Computed values

A neutral vacancy on the Sn sublattice (V_Sn) in ordered Sn0.5Ge0.5Se2 (I-4) (under +0.8% of biaxial strain in the (001) plane, 30-atom cell, from the pure elements) was studied in r2SCAN+rVV10 (remark: doubtful: it includes the strain energy of another functional's geometry), where its ΔE_f equals 3.23 eV.
the Hf-Zr-V-Re compound HfZrVRe3 (P6_3mc) was studied in SevenNet-l3i5 (machine-learned potential), where its bulk elastic modulus equals 233 GPa.
ordered MgGe0.5Sn0.25Si0.25N2 (P1) was studied in PET-OMAD-S (machine-learned potential), where its arithmetic mean of the Voigt and Reuss shear moduli equals 80.24 GPa, its aggregate Young's modulus Y (VRH) equals 203.8 GPa, its max. Γ phonon freq. (computed cell) equals 810.5 cm-1 and its ΔH_mix relative to Mg2GeSiN4 (Pc) and Mg2GeSnN4 (Pc) equals -0.090 meV atom⁻¹.
Within PBE+D3(BJ), a freestanding sheet of indium monosulfide (P6_3/mmc) (1 layer) is found to have an E_vac − E_VBM of 6.42 eV.
A neutral vacancy on the O sublattice (V_O) (site 1 of 4) in HfSn2SiO8 (Cmm2) (24-atom cell) was studied in PBEsol, where its calculated largest gap near E_F equals 1.567 eV and its calculated ε(lowest unoccupied) − ε(highest occupied) equals 1.567 eV.
The (110) surface plane of Co-Ni-Al compound CoNiAl2 (P4/mmm) (8.2 Å film) was studied in PBE, where its surface formation energy equals 1.76 J/m2.
Within r²SCAN, TaMoS4 (tantalum molybdenum sulfide) (P-6m2) is found to have a density of states N(E) averaged over approximately E_F ± 0.4 eV of 0.319 states/eV per atom.
La2OS2 (P21/c) was studied in PBE+D3(BJ) (remark: doubtful), where its hole effective mass (harmonic mean over directions) equals 0.895 mₑ.